Computed values

According to r²SCAN on HSE06 geometries, Ca on Hf's site next to interstitial Cu in monoclinic HfO2 (space group P21/c) (charge +2, spin 1/2, about C1 symmetry, nucleus: Hf with 7 O at 2.07 to 2.18 Å, 2.07 Å from the atom with the most spin) (remark: the isotropic part lacks core polarization) has a ¹⁷⁷Hf Fermi contact hyperfine interaction of -20.6 MHz and a dipolar ¹⁷⁷Hf hyperfine coupling constant T (A∥ = a_iso + 2T) of 0.79 MHz.